[HSE06] alpha-quartz silicon(IV) oxide, N-on-O substitution, charge 0, spin 1/2, about C1 symmetry, nucleus: O with 2 Si at 1.61 Å, 2.66 Å from the atom with the most spin: Fermi contact hyperfine coupling a_iso of ¹⁷O = -12.0 MHz, ¹⁷O dipolar hyperfine coupling T (A∥ = a_iso + 2T) = -4.74 MHz, ¹⁷O quadrupole coupling constant = -5.20 MHz, quadrupolar asymmetry parameter ηQ = 0.20, Voronoi atomic spin population ρ = 0.025 electrons, site-projected net spin of s character (PAW sphere) = 0.002 electrons
[PBEsol on HSE06 geometries] m-hafnium dioxide, C-on-O substitution paired with a N-on-O substitution, charge 0, spin 1/2, on the O site with 4 Hf at a mean 2.20 Å and the O site with 3 Hf at a mean 2.08 Å, about C1 symmetry, nucleus: O with 3 Hf at 2.02 to 2.14 Å, 2.92 Å from the atom with the most spin (remark: this charge is never the stable one): Fermi contact hyperfine coupling a_iso of ¹⁷O = -6.96 MHz, ¹⁷O dipolar hyperfine coupling T (A∥ = a_iso + 2T) = -4.06 MHz, Voronoi atomic spin population ρ = 0.032 electrons
[PBEsol on HSE06 geometries] alpha-aluminium oxide, O vacancy paired with H in an interstitial position, charge 0, spin 1/2, about C1 symmetry, nucleus: O with 4 Al at 1.80 to 2.02 Å, 2.02 Å from the atom with the most spin (remark: this charge is never the stable one): Fermi contact hyperfine coupling a_iso of ¹⁷O = -130 MHz, ¹⁷O dipolar hyperfine coupling T (A∥ = a_iso + 2T) = -10.2 MHz, ¹⁷O quadrupole coupling constant = 1.97 MHz, Voronoi atomic spin population ρ = 0.081 electrons
[r2SCAN on HSE06 geometries] InGaZnO4 (P2/m), Al on Ga's site next to interstitial F, Ga and Zn ordered in rows, charge +2, spin 3/2, about C1 symmetry, nucleus: O with 1 Ga at 1.85 Å and 1 Al at 1.96 Å, with the most spin (remark: in a test radical the isotropic part was over 25% off the all-electron value): Fermi contact hyperfine coupling a_iso of ¹⁷O = -27.2 MHz, ¹⁷O dipolar hyperfine coupling T (A∥ = a_iso + 2T) = -32.0 MHz
[HSE06] wurtzite ZnO (P63mc), Ga on Zn's site next to a vacancy of Zn, charge 0, spin 1/2, about C1 symmetry, nucleus: O with 4 Zn at 1.96 to 1.99 Å, 3.01 Å from the atom with the most spin, the higher in isotropic coupling's size of 2 such: Fermi contact hyperfine coupling a_iso of ¹⁷O = -4.27 MHz, ¹⁷O dipolar hyperfine coupling T (A∥ = a_iso + 2T) = -5.76 MHz, ¹⁷O quadrupole coupling constant = -0.54 MHz, quadrupolar asymmetry parameter ηQ = 0.51, Voronoi atomic spin population ρ = 0.031 electrons, site-projected net spin of s character (PAW sphere) = 0.001 electrons